First-principles data

Crystal & Space group & Case & Method & Remark & Surface energy [J/m2] \\
\hline
rutile IrO$_2$ (100) & - & 6.8 Å thick film & PET-OMat-S (machine-learned potential) & - & 1.79 \\
rhombohedral Ga$_2$CaAs$_2$ (11$\bar{2}$0) & R$\bar{3}$m & 8.1 Å thick film & GGA-PBEsol & doubtful: it includes the strain energy of another functional's geometry & 0.83 \\
ZrTi4N5 & I4/m & (001) surface, 6.5 Å film & GGA-PBEsol & doubtful: it includes the strain energy of another functional's geometry & 1.49 \\
hexagonal ordered W$_{0.5}$Mo$_{0.5}$C (11$\bar{2}$0) & P$\bar{6}$m2 & 8.7 Å thick film & BLYP & doubtful: it includes the strain energy of another functional's geometry & 3.00 \\